According to hybrid DFT (HSE06), BaSn(PO4)2 (C2/m) has a calculated bandgap of 5.9 eV. Experiment gives it an optical gap of 3.65 eV (UV absorption edge, UV-Vis absorption).
At the DFT (r2SCAN) level, cubic Sr3Rh4Ga4 intermetallic (I-43m) shows a calculated bandgap of 0.0 eV.
According to hybrid DFT (HSE06), triclinic SrAgBr6 (strontium silver bromide) (P-1) has a calculated bandgap of 1.0 eV.
At the DFT (r2SCAN) level, monoclinic Na2CrO4·4H2O (P2_1/c) shows a calculated bandgap of 3.5 eV.
According to hybrid DFT (HSE06), monoclinic K5LiBr6 (potassium lithium bromide) (C2/m) has a calculated bandgap of 5.6 eV.
At the hybrid DFT (HSE06) level, rhombohedral CsBe2VF8 (cesium beryllium vanadium fluoride) (R-3) shows a calculated bandgap of 3.8 eV.
According to hybrid DFT (HSE06), orthorhombic Sr2SnTe3 (strontium tin telluride) (Immm) has a calculated bandgap of 1.6 eV.
At the hybrid DFT (HSE06) level, monoclinic Ag2CoV2S6 (silver cobalt vanadium sulfide) (C2/m) shows a calculated bandgap of 1.3 eV.
At the hybrid DFT (HSE06) level, hexagonal Sr2Pd12Ge7 (strontium palladium germanide) (P-6) shows a calculated bandgap of 0.0 eV.
According to hybrid DFT (HSE06), orthorhombic Sc2Co2Sn intermetallic (Immm) has a calculated bandgap of 0.0 eV.
At the hybrid DFT (HSE06) level, monoclinic CeY3N4 (cerium yttrium nitride) (P2/c) shows a calculated bandgap of 0.0 eV.
At the DFT (r2SCAN) level, Fe2HfSn (Fm-3m) shows a calculated bandgap of 0.0 eV.
At the hybrid DFT (HSE06) level, monoclinic Mn2Nb3VO12 (manganese niobium vanadium oxide) (Pc) shows a calculated bandgap of 2.4 eV.
At the hybrid DFT (HSE06) level, orthorhombic AsH2K (Pmmn) shows a calculated bandgap of 2.5 eV.
At the DFT (r2SCAN) level, NaLi6BiO6 (R-3m) shows a calculated bandgap of 2.2 eV.
At the hybrid DFT (HSE06) level, monoclinic F3OV (P2_1/c) shows a calculated bandgap of 5.4 eV.